{"formula": "SiSn", "sg": "Pnnm, No. 58", "case": "(100)-oriented surface, slab thickness 12.0 Å, H-passivated", "xc": "mBEEF", "remark": "doubtful: it includes the strain energy of another functional's geometry", "surface energy referenced to the bulk and molecular H2 [J/m²]": 0.503}
{"formula": "Ge2Si", "sg": "P2/m, No. 10", "case": "(001)-oriented surface, slab thickness 9.7 Å, H-passivated", "xc": "vdW-DF3-opt2", "remark": "doubtful: it includes the strain energy of another functional's geometry", "surface energy referenced to the bulk and molecular H2 [J/m²]": 0.397}
{"formula": "Ge4SiSn", "sg": "I-4m2, No. 119", "case": "(100)-oriented surface, slab thickness 6.1 Å, H-passivated", "xc": "DFT-r2SCAN", "surface energy referenced to the bulk and molecular H2 [J/m²]": 0.305}
{"formula": "ST12 Ge", "case": "(100)-oriented surface, slab thickness 14.8 Å, H-passivated", "xc": "PET-OMat-S (machine-learned potential)", "surface energy referenced to the bulk and molecular H2 [J/m²]": 0.328}
{"formula": "SnGe3", "sg": "Pmm2", "case": "(110) surface, 10.6 Å film, hydrogen-capped", "xc": "DFT-PBEsol", "surface energy referenced to the bulk and molecular H2 [J/m²]": 0.433}
{"formula": "α-Sn", "sg": "Fd-3m", "case": "(311) surface, 9.9 Å film, hydrogen-capped", "xc": "DFT-HSE06", "remark": "doubtful: it includes the strain energy of another functional's geometry", "surface energy referenced to the bulk and molecular H2 [J/m²]": 0.555}
{"formula": "GeSn", "sg": "P2_1, No. 4", "case": "(100)-oriented surface, slab thickness 12.6 Å, H-passivated", "xc": "SOGGA", "remark": "doubtful: it includes the strain energy of another functional's geometry", "surface energy referenced to the bulk and molecular H2 [J/m²]": 0.555}
{"formula": "Ge5Si", "sg": "C2/m, No. 12", "case": "(110)-oriented surface, slab thickness 7.6 Å, H-passivated", "xc": "DFT-r2SCAN", "surface energy referenced to the bulk and molecular H2 [J/m²]": 0.374}
{"formula": "Ge2Sn", "sg": "I4_1/amd, No. 141", "case": "(101)-oriented surface, slab thickness 8.2 Å, H-passivated", "xc": "r²SCAN+SOC", "remark": "doubtful: it includes the strain energy of another functional's geometry", "surface energy referenced to the bulk and molecular H2 [J/m²]": 0.364}
{"formula": "Ge2Si2Sn", "sg": "C2/m, No. 12", "case": "(110)-oriented surface, slab thickness 8.0 Å, H-passivated", "xc": "N12", "remark": "doubtful: it includes the strain energy of another functional's geometry", "surface energy referenced to the bulk and molecular H2 [J/m²]": 0.391}
{"formula": "Ge5Sn", "sg": "P2_1/m, No. 11", "case": "(010)-oriented surface, slab thickness 8.2 Å, H-passivated", "xc": "r²SCAN+rVV10", "remark": "doubtful: it includes the strain energy of another functional's geometry", "surface energy referenced to the bulk and molecular H2 [J/m²]": 0.438}
{"formula": "CGe4Sn", "sg": "I-4m2, No. 119", "case": "(100)-oriented surface, slab thickness 7.6 Å, H-passivated", "xc": "r²SCAN+SOC", "remark": "doubtful: it includes the strain energy of another functional's geometry", "surface energy referenced to the bulk and molecular H2 [J/m²]": -0.237}
{"formula": "Ge4Si", "sg": "C2/m, No. 12", "case": "(100)-oriented surface, slab thickness 5.7 Å, H-passivated", "xc": "DFT-PBEsol", "surface energy referenced to the bulk and molecular H2 [J/m²]": 0.457}
{"formula": "Si2GeSn", "sg": "Fmm2", "case": "(010) surface, 9.7 Å film, hydrogen-capped", "xc": "DFT-r2SCAN", "surface energy referenced to the bulk and molecular H2 [J/m²]": 0.300}
{"formula": "GeSi5", "sg": "R32, No. 155", "case": "(10-11)-oriented surface, slab thickness 11.1 Å, H-passivated", "xc": "optB86b-vdW", "remark": "doubtful: it includes the strain energy of another functional's geometry", "surface energy referenced to the bulk and molecular H2 [J/m²]": 0.452}
{"formula": "Sn2GeSi", "sg": "P21/m", "case": "(010) surface, 8.6 Å film, hydrogen-capped", "xc": "DFT-r2SCAN", "surface energy referenced to the bulk and molecular H2 [J/m²]": 0.358}
{"formula": "diamond cubic Si", "sg": "Fd-3m, No. 227", "case": "(311)-oriented surface, slab thickness 9.8 Å, H-passivated", "xc": "N12", "surface energy referenced to the bulk and molecular H2 [J/m²]": 0.496}
{"formula": "GeSi4", "sg": "I41/amd", "case": "(101) surface, 11.5 Å film, hydrogen-capped", "xc": "MS-B86bl", "remark": "doubtful: it includes the strain energy of another functional's geometry", "surface energy referenced to the bulk and molecular H2 [J/m²]": 0.127}
{"formula": "GeSi4Sn", "sg": "I-4m2, No. 119", "case": "(100)-oriented surface, slab thickness 8.0 Å, H-passivated", "xc": "PET-OMat-S (machine-learned potential)", "surface energy referenced to the bulk and molecular H2 [J/m²]": 0.118}
{"formula": "GeSi3", "sg": "Pmmn", "case": "(001) surface, 21.9 Å film, hydrogen-capped", "xc": "SCAN", "remark": "doubtful: it includes the strain energy of another functional's geometry", "surface energy referenced to the bulk and molecular H2 [J/m²]": 0.614}
{"formula": "Ge3SiSn2", "sg": "I-4m2, No. 119", "case": "(100)-oriented surface, slab thickness 8.4 Å, H-passivated", "xc": "DFT-PBEsol", "surface energy referenced to the bulk and molecular H2 [J/m²]": 0.326}
{"formula": "SnSi2Ge3", "sg": "C2/m", "case": "(110) surface, 7.9 Å film, hydrogen-capped", "xc": "DFT-PBEsol", "surface energy referenced to the bulk and molecular H2 [J/m²]": 0.249}
{"formula": "Ge2SiSn", "sg": "Pmc2_1, No. 26", "case": "(010)-oriented surface, slab thickness 7.1 Å, H-passivated", "xc": "DFT-r2SCAN", "surface energy referenced to the bulk and molecular H2 [J/m²]": 0.377}
{"formula": "Sn3Ge2Si", "sg": "I-4m2", "case": "(100) surface, 8.6 Å film, hydrogen-capped", "xc": "DFT-PBEsol", "surface energy referenced to the bulk and molecular H2 [J/m²]": 0.390}